| Crystal | System | Theory | Remark | Result |
|---|---|---|---|---|
| amorphous In-Ga-Zn-O (In:Ga:Zn = 2:1:3) | In atom (bonded to 6 O; 3.99 Å from the defect) at an O vacancy (charge 0; the missing O was bonded to 1 In and 3 Zn; nearest metals In at 1.4 Å, Zn at 1.9 Å, Zn at 2.0 Å, Zn at 2.2 Å and Zn at 3.2 Å) | LAK on r2SCAN geometries | such values missed their lab check, which had only other elements; a learned potential made the glass | quadrupole coupling C_Q of ¹¹⁵In 128 MHz |
| amorphous In-Ga-Zn oxide (In:Ga:Zn = 10:1:1) | In atom (bonded to 5 O; 3.73 Å from the defect) at interstitial H (charge +1; as a hydroxyl; nearest metals In at 2.5 Å, In at 2.6 Å, In at 2.6 Å, In at 2.7 Å and In at 3.2 Å) | LAK on r2SCAN geometries | such values missed their lab check, which had only other elements; a learned potential made the glass | quadrupole coupling C_Q of ¹¹⁵In 235 MHz |
| amorphous In-Ga oxide (In:Ga = 2:1) | In atom (neighbours O at 2.14, 2.17, 2.17, 2.22 and 2.38 Å; H at 1.89 Å; nearest metal Ga at 3.13 Å; 1.89 Å from the defect) at interstitial H (charge -1; as H on metal; nearest metals In at 1.9 Å, In at 2.3 Å, Ga at 3.0 Å, Ga at 3.1 Å and In at 3.2 Å) | LAK on r2SCAN geometries | such values missed their lab check, which had only other elements; a learned potential made the glass; usually not the lowest form at this charge | quadrupole coupling C_Q of ¹¹⁵In 180 MHz; field-gradient asymmetry η 0.76 |
| amorphous In-Zn oxide (In:Zn = 2:1) | In atom (bonded to 6 O at 2.17 to 2.33 Å), defect-free, quenched sample 4 | r2SCAN with semicore states | such values missed their lab check, which had only other elements; a learned potential made the glass | quadrupole coupling C_Q of ¹¹⁵In -166 MHz |
| amorphous In-Ga-Zn-O (In:Ga:Zn = 3:1:1) | In atom (bonded to 5 O at 2.10 to 2.17 Å), defect-free quenched configuration #5 | r2SCAN with semicore states | such values missed their lab check, which had only other elements; a learned potential made the glass | quadrupole coupling C_Q of ¹¹⁵In 228 MHz |
| amorphous indium zinc oxide with an atomic In:Zn ratio of 1:1 | In atom (bonded to 6 O; 3.90 Å from the defect) at interstitial H (charge +1; as a hydroxyl; nearest metals Zn at 2.3 Å, Zn at 2.3 Å, Zn at 2.6 Å, In at 2.6 Å and In at 2.8 Å) | LAK on r2SCAN geometries | such values missed their lab check, which had only other elements; a learned potential made the glass | quadrupole coupling C_Q of ¹¹⁵In -115 MHz |
| amorphous indium gallium oxide with an atomic In:Ga ratio of 3:1 | In atom (bonded to 6 O at 2.13 to 2.27 Å), defect-free quenched configuration #8 | LAK on r2SCAN geometries | such values missed their lab check, which had only other elements; a learned potential made the glass | quadrupole coupling C_Q of ¹¹⁵In -144 MHz |
| amorphous indium zinc oxide with an atomic In:Zn ratio of 5:1 | In atom (bonded to 6 O; 3.82 Å from the defect) at interstitial H (charge -1; as H on metal; nearest metals In at 1.8 Å, Zn at 1.9 Å, In at 2.8 Å, Zn at 2.9 Å and In at 2.9 Å) | r²SCAN | such values missed their lab check, which had only other elements; a learned potential made the glass; usually not the lowest form at this charge; the sign means little, as η is near 1 | quadrupole coupling C_Q of ¹¹⁵In 157 MHz; field-gradient asymmetry η 0.98 |
| amorphous In-Ga-Zn oxide (In:Ga:Zn = 5:1:6) | In atom (bonded to 5 O at 2.06 to 2.19 Å), defect-free, quenched sample 5 | LAK on r2SCAN geometries | such values missed their lab check, which had only other elements; a learned potential made the glass | quadrupole coupling C_Q of ¹¹⁵In 281 MHz |
| amorphous In-Ga-Zn-O (In:Ga:Zn = 3:2:1) | In atom (bonded to 5 O; to 6 O without the defect; 2.48 Å from the defect) at an O vacancy (charge +2; the missing O was bonded to 3 In and 1 Ga; nearest metals In at 2.3 Å, In at 2.4 Å, Ga at 2.4 Å, In at 2.5 Å and Ga at 3.7 Å) | HSE06 on r2SCAN geometries | such values missed their lab check, which had only other elements; a learned potential made the glass | quadrupole coupling C_Q of ¹¹⁵In 295 MHz |
| amorphous In-Ga-Zn-O (In:Ga:Zn = 4:1:1) | In atom (bonded to 6 O; to 7 O without the defect; 3.49 Å from the defect) at interstitial H (charge -1; as H on metal; nearest metals In at 1.9 Å, In at 2.0 Å, In at 2.7 Å, In at 2.9 Å and In at 3.5 Å) | HSE06 on r2SCAN geometries | such values missed their lab check, which had only other elements; a learned potential made the glass; usually not the lowest form at this charge | quadrupole coupling C_Q of ¹¹⁵In -249 MHz |
| amorphous indium gallium oxide with an atomic In:Ga ratio of 1:2 | In atom (bonded to 5 O; 3.96 Å from the defect) at an O vacancy holding one H (charge +1; as H on metal; the missing O was bonded to 3 In and 1 Ga; nearest metals Ga at 1.9 Å, In at 2.1 Å, In at 2.3 Å, In at 2.7 Å and In at 3.6 Å) | r²SCAN | such values missed their lab check, which had only other elements; a learned potential made the glass | quadrupole coupling C_Q of ¹¹⁵In 206 MHz; field-gradient asymmetry η 0.74 |
| glassy In$_2$O$_3$ | In atom (bonded to 5 O at 2.06 to 2.36 Å), defect-free quenched configuration #6 | LAK on r2SCAN geometries | such values missed their lab check, which had only other elements; a learned potential made the glass | quadrupole coupling C_Q of ¹¹⁵In -298 MHz |
| amorphous InGaZnO4 (cooled at 270 K/ps) | In atom (bonded to 6 O; 3.01 Å from the defect) at interstitial H (charge +1; as a hydroxyl; nearest metals Zn at 2.3 Å, Zn at 2.5 Å, Ga at 2.7 Å, Ga at 3.0 Å and In at 3.0 Å) | r²SCAN | such values missed their lab check, which had only other elements; a learned potential made the glass | quadrupole coupling C_Q of ¹¹⁵In -195 MHz; field-gradient asymmetry η 0.25 |
| amorphous In-Ga-Zn oxide (In:Ga:Zn = 4:2:3) | In atom (bonded to 5 O; to 6 O without the defect; 2.52 Å from the defect) at an O vacancy holding two H (charge 0; as two H on metals; the missing O was bonded to 1 In, 1 Ga and 2 Zn; nearest metals Ga at 1.6 Å, Zn at 1.9 Å, In at 2.5 Å, Zn at 2.7 Å and Zn at 3.4 Å) | r²SCAN | such values missed their lab check, which had only other elements; a learned potential made the glass; the sign means little, as η is near 1 | quadrupole coupling C_Q of ¹¹⁵In 256 MHz; field-gradient asymmetry η 0.99 |
| amorphous In-Ga-Zn oxide (In:Ga:Zn = 1:1:4) | In atom (bonded to 5 O; 3.97 Å from the defect) at an O vacancy holding one H (charge -1; as H on metal; the missing O was bonded to 1 In, 1 Ga and 2 Zn; nearest metals Ga at 1.9 Å, Zn at 2.1 Å, In at 2.4 Å, Zn at 2.6 Å and In at 3.3 Å) | LAK on r2SCAN geometries | such values missed their lab check, which had only other elements; a learned potential made the glass; it may ionize in a larger cell; metals trap two of the electrons, and in HSE06 such forms are almost never as stable as charge +1 | quadrupole coupling C_Q of ¹¹⁵In 71 MHz |
| amorphous In-Ga-Zn-O (In:Ga:Zn = 5:1:3) | In atom (bonded to 5 O; 3.79 Å from the defect) at interstitial H (charge +1; as a hydroxyl; nearest metals Ga at 2.5 Å, In at 2.6 Å, In at 2.6 Å, In at 2.9 Å and In at 3.1 Å) | LAK on r2SCAN geometries | such values missed their lab check, which had only other elements; a learned potential made the glass | quadrupole coupling C_Q of ¹¹⁵In 321 MHz |
| amorphous indium gallium oxide with an atomic In:Ga ratio of 1:1 | In atom (with a share of the trapped electrons; neighbours O at 2.10, 2.13, 2.15 and 2.18 Å; nearest metal In at 2.93 Å; 1.54 Å from the defect) at an O vacancy with one H 3.7 Å away (charge -1; as H on metal; the missing O was bonded to 1 In and 2 Ga; the metals nearest to the vacant site are In at 1.5 Å, In at 2.0 Å, In at 2.4 Å, In at 3.3 Å and Ga at 3.3 Å) | r²SCAN | such values missed their lab check, which had only other elements; a learned potential made the glass; it may ionize in a larger cell; metals trap two of the electrons, and in HSE06 such forms are almost never as stable as charge +1 | quadrupole coupling C_Q of ¹¹⁵In 227 MHz; field-gradient asymmetry η 0.77 |